crystal, space group, theory, remark, MgZnO2–MgZnSe2 mixing energy (P-6m2 endmembers as reference) [meV atom⁻¹]
rhombohedral Mg3Zn3Se5O, #155, r2SCAN, doubtful: the cell and its end members may not have kept one structure, 123.4